{"formula": "Ti2ZnSn", "sg": "Pmmm, No. 47", "xc": "DFT-PBEsol", "lattice constant a [Å]": 2.924, "b [Å]": 4.017, "lattice parameter c [Å]": 5.688, "crystallographic density Dx [g cm⁻³]": 6.954, "mean nearest-neighbour (NN) spacing [Å]": 2.758, "minimum distance from Ti to its nearest neighbors [Å]": 2.682}
{"formula": "La2PbHfO6", "sg": "R-3, No. 148", "case": "-1.5% (0001) biaxial strain", "xc": "DFT-PBE", "lattice constant a [Å]": 6.113, "lattice parameter c [Å]": 15.06, "crystallographic density Dx [g cm⁻³]": 7.764, "mean nearest-neighbour (NN) spacing [Å]": 2.184, "minimum distance from O to its nearest neighbors [Å]": 2.093, "first-shell O bond distance (max.) [Å]": 2.093}
{"formula": "Ti2Ru4PtAl3", "sg": "R3m, No. 160", "case": "uniaxial strain ε = -3% along [0001]", "xc": "DFT-r2SCAN", "lattice constant a [Å]": 4.320, "lattice parameter c [Å]": 25.41, "crystallographic density Dx [g cm⁻³]": 9.413, "mean nearest-neighbour (NN) spacing [Å]": 2.515, "minimum distance from Ru to its nearest neighbors [Å]": 2.456, "first-shell Ru bond distance (max.) [Å]": 3.037}
{"formula": "ordered In0.2Al0.8P", "sg": "R3m, No. 160", "case": "uniaxial strain ε = +0.5% along [0001]", "xc": "DFT-PBEsol", "lattice constant a [Å]": 3.920, "lattice parameter c [Å]": 48.35, "crystallographic density Dx [g cm⁻³]": 2.924, "mean nearest-neighbour (NN) spacing [Å]": 2.384, "minimum distance from In to its nearest neighbors [Å]": 2.477, "first-shell In bond distance (max.) [Å]": 2.544}
{"formula": "HfMoO5", "sg": "C2, No. 5", "case": "at p = 8 GPa", "xc": "DFT-PBEsol", "lattice constant a [Å]": 12.71, "b [Å]": 4.756, "lattice parameter c [Å]": 5.453, "crystallographic density Dx [g cm⁻³]": 7.395, "mean nearest-neighbour (NN) spacing [Å]": 1.866, "minimum distance from O to its nearest neighbors [Å]": 1.755}
{"formula": "KYOS", "sg": "Pmm2, No. 25", "xc": "DFT-PBEsol", "lattice constant a [Å]": 3.726, "b [Å]": 4.285, "lattice parameter c [Å]": 6.558, "crystallographic density Dx [g cm⁻³]": 2.792, "mean nearest-neighbour (NN) spacing [Å]": 2.402}
{"formula": "NaNbCl6", "case": "2D sheet", "xc": "DFT-PBEsol", "lattice constant a [Å]": 6.489, "b [Å]": 6.856, "mean nearest-neighbour (NN) spacing [Å]": 2.406, "thickness t measured between outermost atomic centres [Å]": 9.280}
{"formula": "FeNiB2", "sg": "Pmc2_1, No. 26", "case": "+1.5% (001) biaxial strain", "xc": "DFT-PBEsol", "lattice constant a [Å]": 3.084, "b [Å]": 3.960, "lattice parameter c [Å]": 5.103, "crystallographic density Dx [g cm⁻³]": 7.255, "mean nearest-neighbour (NN) spacing [Å]": 1.971, "minimum distance from Ni to its nearest neighbors [Å]": 2.095}